Computed values

Fe(C4H4N8)(SCN)2·2H2O (P-1) by r²SCAN+rVV10 => vibrational free energy (50 K) 175 meV/atom, vibrational free energy (100 K) 174 meV/atom, vibrational free energy (200 K) 168 meV/atom, vibrational free energy (298 K) 158 meV/atom, vibrational free energy (600 K) 104 meV/atom, vibrational free energy (1000 K) -9 meV/atom
ZnInON (Pmc21) by r2SCAN => vibrational free energy (50 K) 58 meV/atom, vibrational free energy (100 K) 56 meV/atom, vibrational free energy (200 K) 44 meV/atom, vibrational free energy (298 K) 24 meV/atom, vibrational free energy (600 K) -75 meV/atom, vibrational free energy (1000 K) -263 meV/atom
BaGe3 (P63/mmc) by r2SCAN => vibrational free energy (50 K) 19 meV/atom, vibrational free energy (100 K) 12 meV/atom, vibrational free energy (200 K) -16 meV/atom, vibrational free energy (298 K) -56 meV/atom, vibrational free energy (600 K) -222 meV/atom, vibrational free energy (1000 K) -503 meV/atom
RbBiF6 (R-3) by r2SCAN => vibrational free energy (50 K) 42 meV/atom, vibrational free energy (100 K) 37 meV/atom, vibrational free energy (200 K) 17 meV/atom, vibrational free energy (298 K) -12 meV/atom, vibrational free energy (600 K) -143 meV/atom, vibrational free energy (1000 K) -374 meV/atom